Calculated properties

| Compound | Case | Theory | Remark | Result |
|---|---|---|---|---|
| monolayer PtS2 on monolayer GaS in parallel alignment, on sliding from AbbA BcA to AbbA CaB registry | stacking order: bottom → top, anions: uppercase, in-plane lattices: strained to match | LDA | not checked against measurements | peak interlayer shear stress (out of AbbA BcA stacking) 517 MPa |
| bilayer of WSSe (Se-W-S from the bottom) on WSe2 sliding from AbA BaB to AbA CbC stacking | stacking order: bottom → top, anions: uppercase, in-plane lattices: strained to match | LDA | not checked against measurements | peak interlayer shear stress (out of AbA BaB stacking) 877 MPa |
| antiparallel bilayer of GaS sliding from AbbA BaaB to AbbA CbbC stacking | stacking listed bottom to top, anions in uppercase | r2SCAN+rVV10 | not checked against measurements; the shear stress is rough | peak interlayer shear stress (out of AbbA BaaB stacking) 311 MPa |
| PtS2 on HfS2 (antiparallel heterobilayer, AbC AcB → AbC BaC sliding) | stacking order: bottom → top, anions: uppercase, in-plane lattices: strained to match | LDA | not checked against measurements | peak interlayer shear stress (out of AbC AcB stacking) 458 MPa |
| a bilayer of α-In2Se3-type Ga2S3 (fourfold side down) on α-In2Se3-type Ga2S3 (fourfold side up) sliding from AcBbA BaAcB to AcBbA CbBaC stacking | sites lettered from the bottom, anions in capitals | r2SCAN+rVV10 | not checked against measurements; the shear stress is rough | peak interlayer shear stress (out of AcBbA BaAcB stacking) 315 MPa |
| R-type 2L-MoSe2 in a sliding-induced stacking transition from AbA BcB to AbA CaC | strain: -2% biaxial, stacking order: bottom → top, anions: uppercase | r2SCAN+rVV10 | not checked against measurements | peak interlayer shear stress 407 MPa; 2D elastic constant C11 of one layer 139.7 N/m; 2D elastic constant C12 of one layer 30.8 N/m |
| an antiparallel bilayer of HfS2 sliding from AbC AcB to AbC BaC stacking | at -2% biaxial strain, sites lettered from the bottom, anions in capitals | r2SCAN+rVV10 | not checked against measurements | peak interlayer shear stress 253 MPa; 2D elastic constant C11 of one layer 101.7 N/m; 2D elastic constant C12 of one layer 21.2 N/m |
| SnS2 on ZrS2 (antiparallel heterobilayer, AbC AcB → AbC BaC sliding) | stacking order: bottom → top, anions: uppercase, in-plane lattices: strained to match | LDA | not checked against measurements | peak interlayer shear stress (out of AbC AcB stacking) 489 MPa |
| bilayer of H-WSTe (Te-W-S from the bottom) on WSe2 sliding from AbA BcB to AbA CaC stacking | stacking order: bottom → top, anions: uppercase, in-plane lattices: strained to match | LDA | not checked against measurements | peak interlayer shear stress (out of AbA CaC stacking) 620 MPa |
| bilayer of α-In2Se3-type Ga2Se3 (fourfold side down) on α-In2Se3-type Ga2Se3 (fourfold side up) sliding from AcBbA BcCaB to AcBbA CaAbC stacking | stacking listed bottom to top, anions in uppercase | r2SCAN+rVV10 | not checked against measurements; the shear stress is rough | peak interlayer shear stress 292 MPa |
| parallel bilayer of GaS on H-MoTe2 sliding from AbA BccB to AbA CaaC stacking | stacking order: bottom → top, anions: uppercase, in-plane lattices: strained to match | r2SCAN+rVV10 | not checked against measurements; the shear stress is rough | peak interlayer shear stress (out of AbA BccB stacking) 384 MPa |
| parallel-oriented BN bilayer during a lateral shift of its top layer from Ab Bc to Ab Ca stacking | strain: -1% biaxial, stacking order: bottom → top, anions: uppercase | r2SCAN+rVV10 | not checked against measurements | peak interlayer shear stress 285 MPa; 2D elastic constant C11 of one layer 324.7 N/m; 2D elastic constant C12 of one layer 77.5 N/m |
| bilayer InSe (parallel, AbbA BccB → AbbA CaaC sliding) | strain: -4% biaxial, stacking order: bottom → top, anions: uppercase | r2SCAN+rVV10 | not checked against measurements | peak interlayer shear stress 255 MPa; 2D elastic constant C11 of one layer 75.8 N/m; 2D elastic constant C12 of one layer 27.0 N/m |
| parallel bilayer of SnS2 on H-MoTe2 sliding from AbA BcA to AbA CaB stacking | stacking order: bottom → top, anions: uppercase, in-plane lattices: strained to match | r2SCAN+rVV10 | not checked against measurements; rough, as the gap is nearly or fully closed | peak interlayer shear stress (out of AbA BcA stacking) 523 MPa |
| an antiparallel bilayer of MoSe2 on WSe2 sliding from AbA BaB to AbA CbC stacking | sites lettered from the bottom, anions in capitals, strained to a common lattice | LDA | not checked against measurements | peak interlayer shear stress (out of AbA BaB stacking) 829 MPa |
| parallel bilayer of WSi2N4 on MoSi2N4 sliding from AbBcBbA BcCaCcB to AbBcBbA CaAbAaC stacking | stacking order: bottom → top, anions: uppercase, in-plane lattices: strained to match | LDA | not checked against measurements | peak interlayer shear stress (out of AbBcBbA CaAbAaC stacking) 416 MPa |
| a parallel bilayer of HfSe2 on GaSe sliding from AbbA BcA to AbbA CaB stacking | sites lettered from the bottom, anions in capitals, strained to a common lattice | r2SCAN+rVV10 | not checked against measurements; the shear stress is rough | peak interlayer shear stress (out of AbbA BcA stacking) 340 MPa |
| bilayer of WSSe (Se-W-S from the bottom) on MoSSe (Se-Mo-S from the bottom) sliding from AbA BcB to AbA CaC stacking | stacking order: bottom → top, anions: uppercase, in-plane lattices: strained to match | LDA | not checked against measurements | peak interlayer shear stress (out of AbA CaC stacking) 762 MPa |
| antiparallel bilayer of Bi2Se3 on InSe sliding from AbbA BaCbA to AbbA CbAcB stacking | stacking order: bottom → top, anions: uppercase, in-plane lattices: strained to match | LDA | not checked against measurements | peak interlayer shear stress (out of AbbA CbAcB stacking) 598 MPa |
| antiparallel bilayer of PtS2 on H-MoTe2 sliding from AbA BaC to AbA CbA stacking | stacking order: bottom → top, anions: uppercase, in-plane lattices: strained to match | LDA | not checked against measurements | peak interlayer shear stress (out of AbA BaC stacking) 652 MPa |
| monolayer ZrS2 on monolayer GaSe in parallel alignment, on sliding from AbbA BcA to AbbA CaB registry | stacking order: bottom → top, anions: uppercase, in-plane lattices: strained to match | LDA | not checked against measurements | peak interlayer shear stress (out of AbbA BcA stacking) 407 MPa |
| monolayer SnSe2 on monolayer GaSe in parallel alignment, on sliding from AbbA BcA to AbbA CaB registry | stacking order: bottom → top, anions: uppercase, in-plane lattices: strained to match | r2SCAN+rVV10 | not checked against measurements; the shear stress is rough | peak interlayer shear stress (out of AbbA BcA stacking) 294 MPa |
| bilayer of GaSe-type In2SSe (Se-In-In-S from the bottom) on InSe sliding from AbbA BaaB to AbbA CbbC stacking | stacking order: bottom → top, anions: uppercase, in-plane lattices: strained to match | LDA | not checked against measurements | peak interlayer shear stress (out of AbbA CbbC stacking) 381 MPa |
| antiparallel bilayer of CdBr2 on InSe sliding from AbbA BaC to AbbA CbA stacking | stacking order: bottom → top, anions: uppercase, in-plane lattices: strained to match | LDA | not checked against measurements | peak interlayer shear stress (out of AbbA CbA stacking) 286 MPa |